{"compound": "Al8P7As", "space_group": "Pmm2, #25", "system": "+2% uniaxial deformation along [010]", "method": "PBEsol", "volume [Å³/atom]": 21}
{"compound": "BeSnAs2", "space_group": "R3m, #160", "method": "PBEsol", "energy of formation [eV/atom]": -0.1}